## second transition state in the aqueous cleavage of the Ge-O bond of Ge(OH)3-OSi(OH)3 (a cluster model of SiGe's oxide) by OH⁻, 3 further explicit waters, etchant at 1 mol/L, associative path; at this point: Ge-O breaks
B3LYP-D4/C-PCM results
d(Ge–O) for the bond to the leaving group: 2.548 angstrom
imaginary-mode frequency νi (magnitude): 92 cm^-1

## Langmuir–Hinshelwood step H2O* + Cl* → HCl* + OH* on the (111) surface of Rh precovered with 6.0 Cl per nm², slab cell with a surface area of 1.01 nm²
r2SCAN+rVV10//rev-vdW-DF2 results
remark: the same calculation in rev-vdW-DF2 missed its lab check on clean surfaces' barriers; the barrier may be too high, as the path starts above the reactants' lowest state; the slab's lower magnetic state isn't used
E_act vs. separately adsorbed reactants: 1.68 eV
reverse barrier referenced to the products adsorbed separately: 0.33 eV

## adsorbed Al(CH3CH(CH2)CH3)2[MeC(NMe)2] on the aluminum/nickel-terminated (110) surface of NiAl, Me-amd: N,N'-dimethylacetamidinate
detailed balance with unit sticking on rev-vdW-DF2 results
remark: this method missed its lab check on binding energies
desorption rate constant at 200 °C, log10(k/s⁻¹): 5.6
desorption rate constant at 300 °C, log10(k/s⁻¹): 8.3
desorption rate constant at 400 °C, log10(k/s⁻¹): 10.1

## reduced-density amorphous InGaZnO4 (ρ = 5.24 g cm⁻³), Ga atom (neighbours O at 1.82, 1.86 and 1.94 Å; nearest metal Zn at 2.83 Å; 1.87 Å from the defect) with the most spin in its sphere at an O vacancy (charge +1; the missing O was bonded to 1 Ga and 2 Zn; nearest metals Ga at 1.9 Å, Zn at 2.3 Å, Zn at 2.3 Å, Zn at 3.1 Å and In at 3.7 Å)
HSE06 on r2SCAN geometries results
remark: a learned potential made the glass; this form is never the stable one in HSE06
Ns↑ − Ns↓ in the atom's PAW sphere: 0.148 electrons
spin-up minus spin-down p occupancy of the atom's PAW sphere: 0.119 electrons
d spin density integrated over the atom's PAW sphere: 0.006 electrons

## amorphous In-Ga-Zn oxide (In:Ga:Zn = 4:1:1), O atom (neighbours Ga at 2.05 Å (which has 5 O), In at 2.11 Å (5 O), In at 2.24 Å (6 O), In at 2.29 Å (6 O)), defect-free, quenched sample 1, 1 eV broadening, energy scale calibrated to ZnO's measured peak
r2SCAN with half a core hole results
remark: such values missed their lab check; a learned potential made the glass
oxygen K-edge XAS onset (0.25 Mb cross-section threshold): 531.60 eV
spectral centroid Ec of the oxygen K-edge absorption in the range 528 to 548 eV: 538.42 eV
O K-edge NEXAFS peak position (1st of 3): 533.2 eV
O K-edge absorption peak energy (2nd of 3 peaks): 534.4 eV
O K-edge photoabsorption peak location (no. 3 of 3): 538.8 eV

## rutile TiO2 with 1 Lu for Ti and 1 F for O in 8 formula units, lowest arrangement found, stress-free, space group Imm2, the ideal rutile cell's axes a ≤ b
PBEsol results
remark: the same calculation in PBEsol on the r2SCAN+rVV10 structure missed its lab check
aa component of the electronic dielectric tensor: 6.31
high-frequency dielectric constant along b: 6.31
high-frequency dielectric constant along c: 7.26

## Al (Fm-3m)
PBEsol + Boltzmann transport results
λ_mfp at 295 K, from ρλ/ρe-ph: 21.5 nm
current-weighted electron mean free path at 295 K: 22.9 nm

## a 6-atom Ru cluster on Cu(111), unreacted with the surface
r2SCAN+rVV10 results
remark: this method missed its lab check; its magnetic state differs between methods
energy of the heaped or upright form less the flat-lying form: 0.46 eV

## amorphous In-Ga-Zn-O (In:Ga:Zn = 10:1:1), O atom (bonded to 3 In at 2.05 to 2.12 Å), defect-free, melt-quenched sample 1
HSE06 on r2SCAN geometries results
remark: such values missed their lab check; a learned potential made the glass
C_Q(¹⁷O): 4.63 MHz

## the gas-phase dissociation SeOF2⁺ → SeF2⁺ + O
ωB97M-V//ωB97X-D3(BJ) results
remark: not checked against measurements
dissociation energy at 0 K: 2.44 eV

## RhAl thermal ALD on Al/Rh-terminated RhAl(110) using sequential pulses of [RhCl(PF3)2]2, Al(CH3)2Cl and H2, doses: 10 Pa for 2 s then 100 Pa for 10 s then 100 Pa for 10 s, with 5 s purges
a mean-field microkinetic model on rev-vdW-DF2 (worse than guessing on published processes) results
remark: this model missed its lab check; growth from the precursor alone may be false; the film may be impure; the window has gaps; near this end, the cycles swing, perhaps falsely, and their mean is taken
lower limit of the ALD temperature window (scanned from 50 to 400 °C): 75 °C

## C2H6/Ru(10-15) adsorption system
r2SCAN+rVV10//rev-vdW-DF2 results
remark: the same calculation in rev-vdW-DF2 missed its lab check on binding energies
ΔG_ads (harmonic approximation, 200 °C, 10 Pa): 0.35 eV
ΔG_ads (harmonic approximation, 300 °C, 10 Pa): 0.56 eV
ΔG_ads (harmonic approximation, 400 °C, 10 Pa): 0.76 eV

## LiGe (I41/amd), geometry optimized at the r²SCAN level
PBEsol + Boltzmann transport with a constant mean free path results
remark: not checked against measurements
orbital magnetoresistance with the field perpendicular to the current (three-axis average, field × mean free path = 100 T nm): 3.4 %
orbital magnetoresistance with the field perpendicular to the current (three-axis average, field × mean free path = 1000 T nm): 79 %
longitudinal orbital MR (three-axis average, field × mean free path = 100 T nm): 1.9 %
longitudinal orbital MR (three-axis average, field × mean free path = 1000 T nm): 30 %

## m-ZrO2, V_{Zr}–Cl_{O} center, charge state -3, at the O site coordinated by 3 Zr at 2.05–2.16 Å
r2SCAN results
Bader charge of one O atom 3.8 Å from the defect center: -1.31 e
Bader charge of one Zr atom 4.1 Å from the defect center: 2.60 e

## β-Si3N4(0001) with 6.0 NH2/nm² and 6.0 NH/nm², band of the Mo-C stretch of C bonded to Mo and O (the higher in wavenumber of 2 such; one mode per cell) at the reacting site after the step Mo(CO)6 → Mo(CO)5* + CO, 1.5 nm² per periodic cell
r2SCAN+rVV10 results
remark: the product may have lower forms
mean bond distance of the stretching bonds: 1.975 angstrom
axial component of the bond's Cartesian interatomic force constant: 12.7 eV/Å²
relative contribution of the named vibration to the band: 80 %

## the reaction Ir(CH2CHCHCH2)Cp(g) + 1/4 N2H4(g) → Ir(s) + CpH(g) + CH2CHCHCH2(g) + 1/4 N2(g)
optB88-vdW//rev-vdW-DF2 results
remark: this method missed its lab check, putting depositions too far uphill
reaction energy from total electronic energies: -0.81 eV
free energy change of the reaction at 200 °C, 1 bar of each gas: -1.78 eV
free energy change of the reaction at 300 °C, 1 bar of each gas: -1.96 eV
free energy change of the reaction at 400 °C, 1 bar of each gas: -2.14 eV